DFT results

Al8C3N4 in R3m by r2SCAN -> shear modulus 125 GPa, Young's modulus 307 GPa
CaInGaO4 in Pnma by r2SCAN -> shear modulus 52 GPa, Young's modulus 135 GPa
BaIn4O7 in Cmcm, orthorhombic by r2SCAN -> shear modulus 59 GPa, Young's modulus 153 GPa
Hf6Cd4Tl2N3 in C2/m, monoclinic by r2SCAN -> shear modulus 64 GPa, Young's modulus 162 GPa
Ba3NTe in Cmcm, orthorhombic by r2SCAN -> shear modulus 12 GPa, Young's modulus 31 GPa
CuZn2CoS4 in I-42m, tetragonal by r2SCAN -> shear modulus 26 GPa, Young's modulus 71 GPa
Al4Sb2Te3 in Imm2 by r2SCAN+D4 -> shear modulus 22 GPa, Young's modulus 55 GPa
W4ReSi10 in I4/m, tetragonal by r2SCAN -> shear modulus 189 GPa, Young's modulus 448 GPa
Cr4ZrN5 in R-3m, rhombohedral by r2SCAN -> shear modulus 176 GPa, Young's modulus 431 GPa
TbScBr3 in Pbam, orthorhombic by r2SCAN+rVV10 -> shear modulus 15 GPa, Young's modulus 36 GPa
MnB3 in C2/m, monoclinic by r2SCAN -> shear modulus 151 GPa, Young's modulus 360 GPa
TaW2 in I4/mmm, tetragonal by PBEsol -> shear modulus 133 GPa, Young's modulus 345 GPa